Computed values

We ran r2SCAN+rVV10//rev-vdW-DF2 on the reaction Rh(acac)(cod)* → Rh(CH3C(O)CHC(CH2)O)(cod)* + H* on Rh(111) precovered with 4.5 C2H5 per nm² (1.57 nm² cell, acac: acetylacetonate, cod: 1,5-cyclooctadiene) (remark: the same calculation in rev-vdW-DF2 missed its lab check on clean surfaces' barriers; the slab's lower magnetic state isn't used) and found that its activation energy from the adsorbed reactant is 0.81 eV and its transition-state energy relative to the gas-phase reactant is -0.21 eV.

When the reaction MoO2(acac)2* → MoO(acac)2* + O* on Mo(110) precovered with 9.1 CO per nm² (1.75 nm² cell, acac: acetylacetonate) is calculated with rev-vdW-DF2 (remark: this method missed its lab check on clean surfaces' barriers; the barrier may be too high, as the path starts above the reactants' lowest state), the activation energy from the adsorbed reactant is 0.65 eV and the transition-state energy relative to the gas-phase reactant is -3.12 eV.

When the reaction Ir(MeCp)(chd)* → Ir(chd)* + (MeCp)* on Ir(111) precovered with 5.6 CO per nm² (1.61 nm² cell, chd: 1,3-cyclohexadiene) is calculated with optB88-vdW//rev-vdW-DF2 (remark: the same calculation in rev-vdW-DF2 missed its lab check on clean surfaces' barriers; includes a transfer of charge that depends on the cell, and is probably overstated; DFT didn't follow the whole path), the activation energy from the adsorbed reactant is 0.82 eV.

We ran r2SCAN+rVV10//rev-vdW-DF2 on the reaction RuCp2* → Ru(Cp)* + (Cp)* on Ru(0001) precovered with 10.1 O per nm² (A = 1.59 nm²) (remark: the same calculation in rev-vdW-DF2 missed its lab check on clean surfaces' barriers; DFT didn't follow the whole path) and found that its activation energy from the adsorbed reactant is 2.19 eV.